First-principles data

Calculations on the reaction Si-H + NH3 → Si-NH2 + H2 of one molecule with one Si-H bond in silicon-rich hydrogenated amorphous silicon nitride (SiN:H) with 13% H (modelled as Si52N56H16) (at one 1.48 Å bond picked as typical, with the attacked Si bonded to H at 1.48, N at 1.75, N at 1.77 and Si at 2.41 Å, and the leaving H to 1 Si, at the transition state) with r2SCAN+rVV10 (remark: the glass is a bond-switching model) yield a Bader charge on Si at the site of attack of 2.22 e, a Bader effective charge of the departing H atom of -0.50 e, an AIM charge on the nitrogen atom from the reactant molecule of -1.51 e and a Bader effective charge of the H atom that undergoes transfer of 0.37 e.
With r2SCAN+rVV10, we obtain for the reaction Si-Si + H2 → Si-H + H-Si of one molecule with one Si-Si bond in amorphous SiO_x network with stoichiometry x = 1.5 (represented by Si$_{44}$O$_{66}$) (at one 2.36 Å bond picked for a low transition state, with the attacked Si bonded to 2 O and 2 Si, and the leaving Si to 2 O and 2 Si at angles of 97°, 115° and 117° to the bond, at the transition state) (remark: the glass is a bond-switching model; other bonds change too; the highest of 2 saddles) a Bader charge on Si at the site of attack of 1.86 e, a Bader effective charge of the departing Si atom of 1.84 e, a QTAIM charge of the molecule's attacking H atom of -0.46 e and a Bader effective charge of the H atom that undergoes transfer of -0.69 e.
Calculations on the reaction Si-O + H2 → Si-H + H-O of one molecule with one Si-O bond in regular-density glassy SiO$_{2}$ (structure created by bond switching) (at one 1.61 Å bond picked as typical, with the attacked Si bonded to 4 O, and the leaving O to 2 Si at an angle of 146° to the bond, at the transition state) with r2SCAN+rVV10 (remark: the glass is a bond-switching model) yield a Bader charge on Si at the site of attack of 3.21 e, a Bader effective charge of the departing O atom of -1.54 e, a QTAIM charge of the molecule's attacking H atom of -0.61 e and a Bader effective charge of the H atom that undergoes transfer of 0.57 e.
Calculations on the reaction Si-O + HBr → Si-Br + H-O of one molecule with one Si-O bond in hydrogen-free a-SiOC containing 9 at.% carbon (Si$_{42}$C$_{10}$O$_{64}$ cell) (at one 1.68 Å bond picked for a low transition state, with the attacked Si bonded to 3 O and 1 C, and the leaving O to 2 Si at an angle of 125° to the bond, at the transition state) with r2SCAN+rVV10 (remark: the glass is a bond-switching model) yield a Bader charge on Si at the site of attack of 3.06 e, a Bader effective charge of the departing O atom of -1.54 e, an AIM charge on the bromine atom from the reactant molecule of -0.61 e and a Bader effective charge of the H atom that undergoes transfer of 0.58 e.
Calculations on the reaction Si-N + H2 → Si-H + H-N of one molecule with one Si-N bond in amorphous Hf$_{2}$Si$_{2}$O$_{5}$N$_{2}$ network (at one 1.68 Å bond picked for a low transition state, with the attacked Si bonded to 2 O and 2 N, and the leaving N to 2 Si and 1 Hf at angles of 121° and 128° to the bond, in the product) with r2SCAN+rVV10 (remark: a learned potential made the glass; other bonds change too; the attacked bond doesn't fully break) yield a Bader charge on Si at the site of attack of 3.15 e, a Bader effective charge of the departing N atom of -1.91 e, a QTAIM charge of the molecule's attacking H atom of -0.66 e and a Bader effective charge of the H atom that undergoes transfer of 0.47 e.
With r2SCAN+rVV10, we obtain for the reaction Si-O + HBr → Si-Br + H-O of one molecule with one Si-O bond in a-SiOCN (11 at.% H, Si$_{40}$O$_{40}$N$_{18}$C$_{10}$H$_{14}$ supercell) (at one 1.67 Å bond picked for a low product, with the attacked Si bonded to 3 O and 1 C, and the leaving O to 2 Si at an angle of 153° to the bond, at the transition state) (remark: the glass is a bond-switching model) a Bader charge on Si at the site of attack of 2.98 e, a Bader effective charge of the departing O atom of -1.52 e, an AIM charge on the bromine atom from the reactant molecule of -0.65 e and a Bader effective charge of the H atom that undergoes transfer of 0.60 e.
With r2SCAN+rVV10, we obtain for the reaction Si-CH3 + HBr → Si-Br + CH4 of one molecule with one Si-CH3 bond in amorphous organosilicate dielectric (SiCOH) averaging 0.33 methyl groups per silicon atom (simulated as Si$_{30}$C$_{10}$O$_{55}$H$_{30}$) (at one 1.84 Å bond picked for a low product, with the attacked Si bonded to 3 O and 1 C, and the leaving C to 3 H and 1 Si at angles of 111°, 111° and 111° to the bond, with the molecule beside it, before it reacts) (remark: the glass is a bond-switching model) a Bader charge on Si at the site of attack of 3.16 e, a Bader effective charge of the departing C atom of -0.76 e, an AIM charge on the bromine atom from the reactant molecule of -0.19 e and a Bader effective charge of the H atom that undergoes transfer of 0.18 e.
With r2SCAN+rVV10, we obtain for the reaction Si-O + H2S → Si-SH + H-O of one molecule with one Si-O bond in organosilicate glass (SiCOH) with CH2 as a quarter of its bridges (modelled as Si32C16O48H32) (at one 1.63 Å bond picked for a low transition state, with the attacked Si bonded to 3 O and 1 C, and the leaving O to 2 Si at an angle of 138° to the bond, before the molecule comes) (remark: the glass is a bond-switching model) a Bader charge on Si at the site of attack of 3.14 e and a Bader effective charge of the departing O atom of -1.64 e.